Calculations on tetragonal P42/nmc Hf0.5Zr0.5O2 with Sc substituting 6.25% of the cation sites and charge-compensating vacancies on 1.56% of the O sites (on a (111) polar-phase template at +1% epitaxial strain, in its own energetically favored orientation, one Hf15Zr15Sc2O63 quasirandom configuration) with r2SCAN+rVV10 (remark: the tetragonal cell is distorted, and is tetragonal only on average) yield an effective coordination number of Sc of 6.2, a mean bond length around Sc of 2.143 Å, an effective coordination number of Hf of 6.4, a mean bond length around Hf of 2.125 Å, an effective coordination number of Zr of 6.6 and a mean bond length around Zr of 2.151 Å. With r2SCAN+rVV10, we obtain for vacancy-compensated Sc-doped ZrO2 in the antipolar Pbca structure, 6.25% Sc on cation sites, 1.56% V_O on O sites (on a (001) polar-phase template at +2% epitaxial strain, in its own energetically favored orientation, one Zr30Sc2O63 quasirandom configuration) an effective coordination number of Sc of 6.3, a mean bond length around Sc of 2.160 Å, an effective coordination number of Zr of 6.7, a mean bond length around Zr of 2.158 Å, an effective coordination number of O of 3.4 and a mean bond length around O of 2.156 Å. With r2SCAN+rVV10, we obtain for polar orthorhombic (Pca21) HfO2 with Sc on 18.8% of the cation sites and compensating vacancies on 4.69% of the O sites (zero stress, one Hf26Sc6O61 special quasirandom structure (SQS)) (remark: the polar phase is strongly distorted; a more distorted form of the stress-free polar phase is lower) an effective coordination number of Sc of 6.2, a mean bond length around Sc of 2.136 Å, an effective coordination number of Hf of 6.5, a mean bond length around Hf of 2.122 Å, an effective coordination number of O of 3.4 and a mean bond length around O of 2.126 Å. With r2SCAN+rVV10, we obtain for polar orthorhombic (Pca21) Hf0.5Zr0.5O2 with Sc on 18.8% of the cation sites and compensating vacancies on 4.69% of the O sites (zero stress, one Hf13Zr13Sc6O61 special quasirandom structure (SQS)) (remark: the polar phase is strongly distorted; a more distorted form of the stress-free polar phase is lower) an effective coordination number of Sc of 6.3, a mean bond length around Sc of 2.144 Å, an effective coordination number of Hf of 6.5, a mean bond length around Hf of 2.122 Å, an effective coordination number of Zr of 6.6 and a mean bond length around Zr of 2.140 Å. Calculations on Sc/P co-doped tetragonal HfO2 (P42/nmc) with 9.38% Sc and 9.38% P on the cation sites (zero stress, one Hf26Sc3P3O64 special quasirandom structure (SQS)) with r2SCAN+rVV10 (remark: the tetragonal cell is distorted, and is tetragonal only on average) yield an effective coordination number of Sc of 6.0, a mean bond length around Sc of 2.124 Å, an effective coordination number of Hf of 6.2, a mean bond length around Hf of 2.112 Å, an effective coordination number of P of 4.0 and a mean bond length around P of 1.561 Å. With r2SCAN+rVV10, we obtain for Pbcn-phase HfO2 with Sc and Nb substituting 6.25% and 6.25% of the cations, respectively (zero stress, one Hf28Sc2Nb2O64 special quasirandom structure (SQS)) an effective coordination number of Sc of 5.9, a mean bond length around Sc of 2.106 Å, an effective coordination number of Hf of 5.8, a mean bond length around Hf of 2.079 Å, an effective coordination number of Nb of 5.6 and a mean bond length around Nb of 1.983 Å. With r2SCAN+rVV10, we obtain for tetragonal P42/nmc ZrO2 with Sc substituting 18.8% of the cation sites and charge-compensating vacancies on 4.69% of the O sites (zero stress, one Zr26Sc6O61 special quasirandom structure (SQS)) an effective coordination number of Sc of 6.7, a mean bond length around Sc of 2.161 Å, an effective coordination number of Zr of 7.0, a mean bond length around Zr of 2.161 Å, an effective coordination number of O of 3.7 and a mean bond length around O of 2.163 Å. Calculations on Sc-substituted rutile TiO2 (8-f.u. supercell, 2 Sc_Ti, 1 oxygen vacancy) (-2% biaxially strained (110) film, most stable arrangement identified, orthorhombic Imm2) with r2SCAN+rVV10 (remark: not checked against measurements; for one orientation of the dopants) yield an effective coordination number of Sc of 5.8, a largest Sc displacement magnitude u_max from ideal positions of 0.14 Å and a largest O displacement magnitude u_max from ideal positions of 0.16 Å. With r2SCAN+rVV10, we obtain for Sc-substituted rutile TiO2 (8-f.u. supercell, 2 Sc_Ti, 1 oxygen vacancy) (lowest arrangement found, (110) film clamped to the lattice of IrO2, space group Imm2) (remark: not checked against measurements; for one orientation of the dopants) an effective coordination number of Sc of 6, a largest Sc displacement magnitude u_max from ideal positions of 0.08 Å and a largest O displacement magnitude u_max from ideal positions of 0.16 Å. Calculations on polar orthorhombic (Pca21) HfO2 with Sc on 6.25% of the cation sites and compensating vacancies on 1.56% of the O sites ((111) growth plane, +3% biaxial strain, disorder represented by a single quasi-random Hf30Sc2O63 supercell) with r2SCAN+rVV10 yield an effective coordination number of Sc of 5.9, a mean bond length around Sc of 2.138 Å, an effective coordination number of Hf of 6.5, a mean bond length around Hf of 2.137 Å, an effective coordination number of O of 3.3 and a mean bond length around O of 2.139 Å. With r2SCAN+rVV10, we obtain for nonpolar layered hexagonal GaN in which the layers are held flat and scandium substitutes for 25% of the cations by filling neighboring basal layers in sequence (σ = 0, Ga36Sc12N48 supercell) an effective coordination number of Sc of 4.2, a mean bond length around Sc of 2.045 Å, an effective coordination number of Ga of 4.6, a mean bond length around Ga of 2.044 Å, an effective coordination number of N of 4.5 and a mean bond length around N of 2.044 Å. Calculations on tetragonal P42/nmc HfO2 with Sc substituting 12.5% of the cation sites and charge-compensating vacancies on 3.12% of the O sites (on a (111) polar-phase template at +2% epitaxial strain, in its own energetically favored orientation, one Hf28Sc4O62 quasirandom configuration) with r2SCAN+rVV10 (remark: the tetragonal cell is distorted, and is tetragonal only on average) yield an effective coordination number of Sc of 5.9, a mean bond length around Sc of 2.139 Å, an effective coordination number of Hf of 6.6, a mean bond length around Hf of 2.132 Å, an effective coordination number of O of 3.4 and a mean bond length around O of 2.136 Å. Calculations on Sc/P co-substituted anatase TiO2 with 1 Sc and 1 P on the Ti sublattice per 8 f.u. (space group Cm, lowest-energy configuration sampled, fully relaxed at zero pressure) with r2SCAN+rVV10 (remark: not checked against measurements) yield an effective coordination number of Sc of 5.5, a largest Sc displacement magnitude u_max from ideal positions of 0.17 Å, a mean bond distance around P of 1.638 Å, a shortest nearest-neighbour bond length at P sites of 1.589 Å, an effective coordination number of P of 4.7 and a largest P displacement magnitude u_max from ideal positions of 0.36 Å. Calculations on Hf0.5Zr0.5O2 in the monoclinic P21/c structure, Sc content 6.25% of cation sites, oxygen-vacancy content 1.56% compensating and 1.56% uncompensated, per oxygen site (zero stress, one Hf15Zr15Sc2O62 special quasirandom structure (SQS)) with r2SCAN+rVV10 yield an effective coordination number of Sc of 5.8, a mean bond length around Sc of 2.115 Å, an effective coordination number of Hf of 6.5, a mean bond length around Hf of 2.123 Å, an effective coordination number of Zr of 6.6 and a mean bond length around Zr of 2.137 Å. Calculations on polar orthorhombic (Pca21) HfO2 with Sc on 3.12% of the cation sites and H on 1.56% of the anion sites (stress-free, one quasi-random Hf31ScO63H cell) with r2SCAN+rVV10 yield an effective coordination number of Sc of 6.9, a mean bond length around Sc of 2.150 Å, an effective coordination number of Hf of 6.8, a mean bond length around Hf of 2.130 Å, an effective coordination number of O of 3.4 and a mean bond length around O of 2.129 Å. Calculations on P21/c ZrO2 with 6.25% of the cations replaced by Sc, charge-balanced by O vacancies at 1.56% site concentration (zero stress, one Zr30Sc2O63 special quasirandom structure (SQS)) with r2SCAN+rVV10 yield an effective coordination number of Sc of 6.2, a mean bond length around Sc of 2.129 Å, an effective coordination number of Zr of 6.6, a mean bond length around Zr of 2.139 Å, an effective coordination number of O of 3.4 and a mean bond length around O of 2.139 Å. With r2SCAN+rVV10, we obtain for perovskite-type LaScO3 (fully relaxed, space group Pnma) (remark: not checked against measurements) an effective coordination number of Sc of 6, a largest Sc displacement magnitude u_max from ideal positions of 0.00 Å and a largest O displacement magnitude u_max from ideal positions of 0.58 Å. With r2SCAN+rVV10, we obtain for rutile TiO2 with 1 Sc for Ti and 1 Ta for Ti in 8 formula units (lowest arrangement found, stress-free, space group Cm) (remark: not checked against measurements; functionals give different space groups) an effective coordination number of Sc of 6, a largest Sc displacement magnitude u_max from ideal positions of 0.00 Å, a mean bond distance around Ta of 1.979 Å, a shortest nearest-neighbour bond length at Ta sites of 1.964 Å, an effective coordination number of Ta of 6 and a largest Ta displacement magnitude u_max from ideal positions of 0.03 Å. Calculations on (Sc, Ta):ZrO2, antipolar orthorhombic Pbca, Sc/(all cations) = 6.25%, Ta/(all cations) = 6.25% (zero stress, one Zr28Sc2Ta2O64 special quasirandom structure (SQS)) with r2SCAN+rVV10 yield an effective coordination number of Sc of 6.8, a mean bond length around Sc of 2.167 Å, an effective coordination number of Zr of 6.8, a mean bond length around Zr of 2.147 Å, an effective coordination number of Ta of 6.8 and a mean bond length around Ta of 2.051 Å. With r2SCAN+rVV10, we obtain for Pbcn-phase HfO2 with Sc and Nb substituting 12.5% and 12.5% of the cations, respectively (zero stress, one Hf24Sc4Nb4O64 special quasirandom structure (SQS)) an effective coordination number of Sc of 5.8, a mean bond length around Sc of 2.104 Å, an effective coordination number of Hf of 5.8, a mean bond length around Hf of 2.077 Å, an effective coordination number of Nb of 5.6 and a mean bond length around Nb of 1.979 Å. With r2SCAN+rVV10, we obtain for P21/c-phase ZrO2 with 6.25% of the cation sites taken by Sc and 3.12% of the anion sites taken by F (zero stress, one Zr30Sc2O62F2 special quasirandom structure (SQS)) an effective coordination number of Sc of 6.8, a mean bond length around Sc of 2.147 Å, an effective coordination number of Zr of 6.7, a mean bond length around Zr of 2.141 Å, an effective coordination number of O of 3.5 and a mean bond length around O of 2.141 Å. With r2SCAN+rVV10, we obtain for tetragonal P42/nmc HfO2 with Sc substituting 12.5% of the cation sites and charge-compensating vacancies on 3.12% of the O sites (zero stress, one Hf28Sc4O62 special quasirandom structure (SQS)) (remark: the tetragonal cell is distorted, and is tetragonal only on average) an effective coordination number of Sc of 5.8, a mean bond length around Sc of 2.123 Å, an effective coordination number of Hf of 6.8, a mean bond length around Hf of 2.139 Å, an effective coordination number of O of 3.5 and a mean bond length around O of 2.139 Å. Calculations on Sc/V co-doped tetragonal ZrO2 (P42/nmc) with 9.38% Sc and 9.38% V on the cation sites (zero stress, one Zr26Sc3V3O64 special quasirandom structure (SQS)) with r2SCAN+rVV10 yield an effective coordination number of Sc of 6.4, a mean bond length around Sc of 2.148 Å, an effective coordination number of Zr of 6.4, a mean bond length around Zr of 2.138 Å, an effective coordination number of V of 4.0 and a mean bond length around V of 1.748 Å. Calculations on cation–anion co-doped tetragonal Hf0.5Zr0.5O2 (P42/nmc) with Sc on 6.25% of cation sites and F on 3.12% of anion sites (zero stress, one Hf15Zr15Sc2O62F2 special quasirandom structure (SQS)) with r2SCAN+rVV10 yield an effective coordination number of Sc of 6.1, a mean bond length around Sc of 2.114 Å, an effective coordination number of Hf of 6.4, a mean bond length around Hf of 2.129 Å, an effective coordination number of Zr of 6.7 and a mean bond length around Zr of 2.156 Å.